First-principles data

crystal; space group; system; functional; remark; result
PbGe5C2; No. 156; -; GFN1-xTB (tight binding); -; D(E) averaged from about 0.2 eV below to about 0.2 eV above EF 0.181 states/eV per atom
ordered NbW0.5Mo0.5; No. 25; at 12 GPa; WC; -; D(E) averaged from about 0.2 eV below to about 0.2 eV above EF 0.548 states/eV per atom
tetranickel nitride (Ni4N); No. 215; -; PBEsol; -; D(E) averaged from about 0.2 eV below to about 0.2 eV above EF 0.925 states/eV per atom
Al2AsN; No. 8; -0.5% biaxial strain in the (010) plane; PBEsol; -; "D(E) averaged from about 0.2 eV below to about 0.2 eV above EF 0.024 states/eV per atom; strain-induced change in total energy 0.377 meV/atom; average in-plane stress (tensile positive) -0.805 GPa"
Pb2TiTaO6; No. 123; -; AM05; -; D(E) averaged from about 0.2 eV below to about 0.2 eV above EF 0.291 states/eV per atom
niobium dioxide (NbO2); No. 225; at 6 GPa; PBEsol; -; "D(E) averaged from about 0.2 eV below to about 0.2 eV above EF 1.121 states/eV per atom; mean Fermi velocity ⟨vF⟩ 1.970 10⁵ m/s"
Au5Bi; R32; +0.8% uniaxial strain along [1-100]; PBE+D3; -; "D(E) averaged from about 0.2 eV below to about 0.2 eV above EF 0.243 states/eV per atom; strain-induced change in total energy 0.024 meV/atom; σ (uniaxial, tension positive) 0.029 GPa"
tantalum nitride (TaN); No. 194; -; PBEsol; -; D(E) averaged from about 0.2 eV below to about 0.2 eV above EF 0.252 states/eV per atom
PtPdGe2; No. 26; +3% uniaxial strain along [001]; optB88-vdW; -; D(E) averaged from about 0.2 eV below to about 0.2 eV above EF 0.269 states/eV per atom
CoBi2GeO6; No. 146; -2.25% biaxial strain in the (0001) plane, other dimensions held; PBE; -; "D(E) averaged from about 0.2 eV below to about 0.2 eV above EF 0.607 states/eV per atom; DOS spin polarization near EF -99.64 %; highest spin magnetic moment among all atomic sites 2.477 μB"
LiScCu2O4; No. 123; -; AM05; -; D(E) averaged from about 0.2 eV below to about 0.2 eV above EF 0.202 states/eV per atom
KTiZr2O6; Amm2; -; PBEsol; -; "D(E) averaged from about 0.2 eV below to about 0.2 eV above EF 0.454 states/eV per atom; DOS spin polarization near EF 99.98 %; highest spin magnetic moment among all atomic sites 0.852 μB"
ScSbSe2Te; No. 160; -0.8% biaxial strain in the (0001) plane; LDA; doubtful; D(E) averaged from about 0.2 eV below to about 0.2 eV above EF 0.131 states/eV per atom
ordered Zr0.5Ti0.5Te2; -; nanosheet, +3% biaxial strain in its plane; PBEsol; doubtful; D(E) averaged from about 0.2 eV below to about 0.2 eV above EF 0.297 states/eV per atom
ordered Mg0.25Hg0.75Se0.25Te0.75; No. 123; -; PBEsol; doubtful; D(E) averaged from about 0.2 eV below to about 0.2 eV above EF 0.448 states/eV per atom
ordered Ta0.5Nb0.5N; No. 187; -2% biaxial strain in the (0001) plane; PBE; -; "D(E) averaged from about 0.2 eV below to about 0.2 eV above EF 0.180 states/eV per atom; mean Fermi velocity ⟨vF⟩ 3.954 10⁵ m/s; strain-induced change in total energy 21.47 meV/atom; average in-plane stress (tensile positive) -16.15 GPa"
W3Ge2Si4; No. 8; at 4 GPa; PBEsol; -; D(E) averaged from about 0.2 eV below to about 0.2 eV above EF 0.114 states/eV per atom
HfNiSi2; No. 31; +2.25% biaxial strain in the (001) plane, other dimensions held; PBEsol; -; "D(E) averaged from about 0.2 eV below to about 0.2 eV above EF 0.305 states/eV per atom; strain-induced change in total energy 16.69 meV/atom; average in-plane stress (tensile positive) 8.110 GPa"
CuGaSn; No. 107; -; r2SCAN+D3(BJ); -; "D(E) averaged from about 0.2 eV below to about 0.2 eV above EF 0.368 states/eV per atom; mean Fermi velocity ⟨vF⟩ 12.17 10⁵ m/s"
Ag2In; No. 194; at 2.5 GPa; optB88-vdW; -; D(E) averaged from about 0.2 eV below to about 0.2 eV above EF 0.255 states/eV per atom
CrTaS4; No. 187; +4.5% biaxial strain in the (0001) plane; LDA; -; D(E) averaged from about 0.2 eV below to about 0.2 eV above EF 0.617 states/eV per atom
titanium(III) oxide (Ti2O3); No. 167; -; PBE; doubtful; D(E) averaged from about 0.2 eV below to about 0.2 eV above EF 0.390 states/eV per atom
TlGaPAs; No. 156; +2% uniaxial strain along [0001], other dimensions held; PBE; doubtful; D(E) averaged from about 0.2 eV below to about 0.2 eV above EF 0.046 states/eV per atom
Au4GaPb; R3; -; rSCAN; -; D(E) averaged from about 0.2 eV below to about 0.2 eV above EF 0.344 states/eV per atom
SnGeSi; No. 156; -1.2% uniaxial strain along [0001]; PBE; -; "D(E) averaged from about 0.2 eV below to about 0.2 eV above EF 0.043 states/eV per atom; strain-induced change in total energy 1.444 meV/atom; σ (uniaxial, tension positive) -1.372 GPa"
TiCoAl4; No. 166; -; AM05; -; D(E) averaged from about 0.2 eV below to about 0.2 eV above EF 0.789 states/eV per atom
ordered Sn0.5Ge0.5; No. 51; +1.6% uniaxial strain along [100], other dimensions held; PBEsol; doubtful; D(E) averaged from about 0.2 eV below to about 0.2 eV above EF 0.110 states/eV per atom
cobalt(II) telluride (CoTe); -; nanosheet; LDA; doubtful; D(E) averaged from about 0.2 eV below to about 0.2 eV above EF 1.183 states/eV per atom
LuLaTe6; -; nanosheet; PBEsol; doubtful; D(E) averaged from about 0.2 eV below to about 0.2 eV above EF 0.264 states/eV per atom
InAlSb2; Cm; +0.5% biaxial strain in the (100) plane; PBE; -; "D(E) averaged from about 0.2 eV below to about 0.2 eV above EF 0.442 states/eV per atom; strain-induced change in total energy 0.228 meV/atom; average in-plane stress (tensile positive) 0.445 GPa"
Ba2BiTaO6; No. 123; -; LDA; -; D(E) averaged from about 0.2 eV below to about 0.2 eV above EF 0.083 states/eV per atom
BaZn2; No. 74; -; PBEsol; -; D(E) averaged from about 0.2 eV below to about 0.2 eV above EF 0.677 states/eV per atom